| formula | symmetry | method | formation energy [eV per atom] |
|---|---|---|---|
| TiNbC | R3m | PBEsol | -0.61 |